We ran r2SCAN+rVV10 on Bi₅GaBa₂ in I4mm and found that its N(E_F) including spin-orbit coupling is 0.47 per eV per atom. We ran r2SCAN on TaNpO₄ in P2/c and found that its electron effective mass at 10° from the c axis is 1.4 m0, its electron effective mass at 10° from the normal to the bc plane is 3.2 m0 and its electron effective mass m_e* along the b direction is 12 m0. We ran r2SCAN+rVV10 on Cu(NO₃)₂·6H₂O in P1̄ and found that its magnetic moment per atom is 0.00 μ_B/atom. When LiCeNi4 in F-43m is calculated with r2SCAN, the cerium 5d density of states at the Fermi energy per eV per cerium atom is 0.77, the cerium 4f density of states at the Fermi energy per eV per cerium atom is 1.36 and the nickel 3d density of states at the Fermi energy per eV per nickel atom is 0.97. We ran r2SCAN on IrNi₃ in Cmmm and found that its stiffness matrix element C44 is 164 GPa, its stiffness matrix element C55 is 86.0 GPa and its stiffness matrix element C66 is 165 GPa. We ran r2SCAN+rVV10 on Bi₃Ga₄As in R3m and found that its gallium 4s density of states at the Fermi energy per eV per gallium atom is 0.012, its gallium 4p density of states at the Fermi energy per eV per gallium atom is 0.033, its bismuth 6s density of states at the Fermi energy per eV per bismuth atom is 0.002, its bismuth 6p density of states at the Fermi energy per eV per bismuth atom is 0.10, its arsenic 4s density of states at the Fermi energy per eV per arsenic atom is 0.014 and its arsenic 4p density of states at the Fermi energy per eV per arsenic atom is 0.037. When PdAu5Sn8 in I-4 is calculated with r2SCAN, the first-neighbor distance r(Au–Sn) is 2.79 angstrom and the first-neighbor distance r(Pd–Sn) is 2.90 angstrom. We ran r2SCAN + spin-orbit coupling on FrY(SeO4)2 in P-3 and found that its hole-band spin splitting is 0.00 meV, its k-linear spin-splitting coefficient of the valence band is 0.00 eV Å, its conduction-band spin splitting is 0.00 meV and its spin-splitting coefficient α_CB is 0.00 eV Å. We ran r2SCAN+rVV10 on ZnRb₂Cl₄ in Pnma and found that its average Bader volume per Rb atom is 28.2 Å^3, its average Bader volume per Zn atom is 12.2 Å^3 and its average Bader volume per Cl atom is 34.0 Å^3. When PdCoSc₂ in P4/mmm is calculated with r2SCAN, the electronic density of states at the Fermi level N(E_F) is 0.41 per eV per atom. When Sn₃AlSr in I4mm is calculated with r2SCAN, the per-atom electron population of the occupied Al(3p) states is 2.3, the occupied Al 3p band center relative to the Fermi level is -3.74 eV, the per-atom electron population of the occupied Sn(5s) states is 1.5, the occupied Sn 5s band center relative to the Fermi level is -7.32 eV, the per-atom electron population of the occupied Sn(5p) states is 2.8 and the occupied Sn 5p band center relative to the Fermi level is -2.94 eV. We ran r2SCAN+rVV10 on NpCu₂Cs₃Br₉ in C2/m and found that its formation energy is -1.50 eV per atom. We ran r2SCAN on AuPd₃La₂Ge₄ in P4̄m2 and found that its hyperbolic window width is 0.00 eV and its interband ε_2 averaged over 800–2500 nm is 27. We ran r2SCAN on InSc₄ in I4/m and found that its reflectivity at 450 nm is 47 %, its reflectivity at 550 nm is 57 %, its reflectivity at 633 nm is 58 % and its reflectivity at 650 nm is 57 %. We ran r2SCAN+rVV10 on Ag₃Cs₃Sb₂ in R3̄m and found that its Pugh's ratio B/G is 2.57, its longitudinal speed of sound is 2.34 km s⁻¹, its speed of sound (transverse waves) is 1.18 km s⁻¹, its Debye velocity is 1.33 km s⁻¹, its θ_Debye is 119 K and its glass limit of κ_lat is 0.24 W/mK. We ran HSE06 on Sr₂SI₂ in R3̄m and found that its computed E_g^dir is 4.39 eV, its computed E_g^SOC is 3.62 eV and its computed lowest direct bandgap including spin-orbit interaction is 4.10 eV.